Computed values

Compound & Space group & Method & Worst-axis resistivity scaling figure of merit ρ$_{0}$ × λ [×10⁻¹⁶ Ω m²] \\
\hline
rhombohedral Bi$_{10}$Se$_{3}$ & R$\bar{3}$m, #166 & r²SCAN+rVV10 & 243 \\
Sr2PtAgN & P4/mmm & DFT-r2SCAN & 30.3 \\
TiIrAu & Cmcm & DFT-r2SCAN & 39.6 \\
Y3RhPt2Zn2Sn & Amm2 & DFT-r2SCAN & 32.2 \\
monoclinic Y$_{4}$SnAsTe$_{2}$ & P2/m, #10 & r²SCAN+rVV10 & 31.3 \\
monoclinic PdAsSe & P2$_{1}$/c, #14 & DFT-r2SCAN & 26.4 \\
monoclinic Sr$_{4}$Ir$_{2}$Zn$_{3}$ & C2/m, #12 & DFT-r2SCAN & 39.5 \\
orthorhombic Pd$_{5}$Cu$_{6}$Zn & Immm, #71 & DFT-r2SCAN & 13.6 \\
tetragonal Ni$_{7}$AlSn$_{2}$As$_{2}$ & I4/mmm, #139 & DFT-r2SCAN & 32.9 \\
rhombohedral BaPt$_{2}$Cu & R3m, #160 & DFT-r2SCAN & 60.6 \\
orthorhombic Ti$_{3}$Ru$_{4}$Ge & Pmmm, #47 & DFT-r2SCAN & 61.0 \\
orthorhombic SrAg$_{5}$Zn$_{2}$ & Immm, #71 & DFT-r2SCAN & 14.6 \\